{"formula": "ZrSSe (S-Zr-Se from the bottom) on HfSe2 bilayer as its top layer slides from the AbC AbC into the AbC BcA stacking", "case": "stacking listed bottom to top, anions in uppercase, layers strained to a common in-plane lattice constant", "xc": "r2SCAN+rVV10", "remark": "not checked against measurements", "lattice constant [angstrom]": 3.741, "isotropic in-plane strain imposed on the HfSe2 layer [%]": -0.20, "biaxial strain of the ZrSSe (S-Zr-Se from the bottom) layer [%]": 0.21, "size of the electrostatic potential jump across an isolated ZrSSe layer strained to this lattice [V]": 0.076, "change in the electrostatic potential step (top vacuum minus bottom vacuum) [mV]": -39.7, "magnitude of ΔP_2D/2 on switching (out-of-plane dipole per unit area) [pC/m]": 0.176}
{"formula": "hydroxylated (001) face of anatase-phase TiO2 bearing 4.7 terminal OH groups per square nanometer", "case": "adsorbed product of the step O-H* + SiH2Cl2 → O-SiH2Cl* + HCl, θ = 0.78 nm⁻²", "xc": "r2SCAN on r2SCAN+rVV10 geometries", "remark": "the real surface's full reconstruction is left out; the product may have lower forms", "adsorbate-induced vacuum level shift relative to the adsorbate-free surface [eV]": 0.16}
{"formula": "pristine Ru(0001)", "case": "band of the Ru-W stretch of W bonded to four F and three Ru (mixed with the Ru-F stretch of F bonded to Ru and W; one mode per cell) at the reacting site after the step WF5* → WF4* + F* (earlier: WF6 dissociates at its bond to F), 1.0 nm² supercell", "xc": "r2SCAN+rVV10", "remark": "the product may have lower forms", "d_avg of the bonds involved in the stretching mode [angstrom]": 2.296, "bond-projected interatomic force constant in Cartesian coordinates [eV/Å²]": 14.9, "share of the assigned vibration in the band [%]": 41}
{"formula": "wurtzite AlN", "case": "vacancy–Ga complex (V_N–Ga_Al), charge +3, atom: N with 1 Ga at 1.86 Å and 3 Al at 1.89 to 1.93 Å, 1.9 Å from the defect", "xc": "r2SCAN", "ground-state Bader charge of N [e]": -2.12, "Bader charge difference Δq of N (defective minus pristine crystal) [e]": 0.29}
{"formula": "free-standing HfO2 slab (parent phase: monoclinic P21/c, orientation: (-111), cation layers: 6)", "case": "2×1 cell, bare, 2 Y_Hf + 1 V_O per 87 Å² cell, dopants in the second cation layer", "xc": "LDA on r2SCAN+rVV10 geometries", "remark": "the same calculation in r2SCAN+rVV10 missed its lab check; includes a move of the O vacancy to the surface", "segregation energy relative to the middle of the film (negative = favorable) [eV per Y]": -0.304}
{"formula": "gaseous MnCp(CO)2(NH3)⁻", "case": "doublet, in loosely held pieces, anion of: amminedicarbonyl(cyclopentadienyl)manganese", "xc": "PBE0-D3(BJ)//ωB97X-D3(BJ)", "remark": "the quartet is spin-contaminated, so the true gap may differ much", "electronic energy difference E(quartet) − E(doublet) [eV]": 0.58}
{"formula": "bare C-type (bixbyite) Y2O3(111)", "case": "etch step *OH + *OH → *O + H2O(g) (H2O forming from OH and a neighbouring OH; once the site has reacted with 2 HBr), 1.94 nm² supercell", "xc": "transition-state theory on RPBE//r2SCAN+rVV10", "remark": "not checked against measurements; the initial surface may have a lower form; the products lie above the transition state; the saddle may be that of another motion", "log10(k/s⁻¹) for barrier crossing at 25 °C": -19.8, "log10(k/s⁻¹) for barrier crossing at 250 °C": -5.5, "log10(k/s⁻¹) for barrier crossing at 600 °C": 2.0}
{"formula": "amorphous GaZnO_x (Ga/Zn = 1/1)", "case": "Zn atom (bonded to 4 O; 2.78 Å from the defect) at interstitial H (charge -1; as a hydroxyl; nearest metals Zn at 2.6 Å, Ga at 2.6 Å, Zn at 2.7 Å, Zn at 2.8 Å and Ga at 2.9 Å)", "xc": "LAK on r2SCAN geometries", "remark": "such values missed their lab check; a learned potential made the glass; metals trap two of the electrons; the sign means little, as η is near 1", "⁶⁷Zn C_Q [MHz]": 29.0}
{"formula": "α-Al2O3 (surface orientation (1-102), no adsorbates)", "case": "ordered monolayer of the thiol C12H26S (R-SH → RS* + H*, R = dodecyl, H* on a surface anion), grafting density 4.11 molecules/nm², 1 per simulation cell", "xc": "rev-vdW-DF2", "remark": "this kind of calculation missed its lab check", "ML thickness (top atom of uncoated substrate to top atom of film, leaving out H) [angstrom]": 12.5}
{"formula": "C diffusion along the Σ11 (332)[1-10] symmetric tilt grain boundary in bcc Mo", "xc": "r2SCAN", "remark": "this method missed its lab check", "energy difference between substitutional C and the most stable state of C there [eV]": 2.14, "energy of interstitial C above the most favourable C configuration there [eV]": 0.00}
{"formula": "InAlP2:Ge (P-4m2, 12.5% of In sites, [Ge] = 1.4×10²¹ cm⁻³)", "case": "ordered alloy supercell, periodic charge-neutral doping, pristine r2SCAN lattice constants, SOC not included", "xc": "HSE06 on r2SCAN geometries", "remark": "not checked against measurements", "magnetic moment per dopant atom [Bohr magnetons]": 1, "Ge local moment [Bohr magnetons]": 0.16, "moment carried by the atoms neighbouring germanium [Bohr magnetons]": 0.28}
{"formula": "F-43m InAs containing 5.6×10²⁰ cm⁻³ of Al_In defects (3.12% of In sites)", "case": "ordered neutral dopants, r2SCAN+rVV10 lattice parameters of the pristine host, spin-orbit coupling neglected", "xc": "HSE06 on r2SCAN geometries", "remark": "not checked against measurements", "ratio of doped to pristine conduction band velocity where EF would lie with one electron per dopant, corrected for the array's zone folding": 0.99, "conduction-band unfolding weight at the nominal Fermi energy for one electron per impurity [%]": 99, "aluminum admixture in the conduction band at the level reached if each dopant gave one electron [%]": 1.0, "wavefunction weight of the undoped conduction band on the replaced atom, at the nominal Fermi level for one electron per impurity atom [%]": 1.9}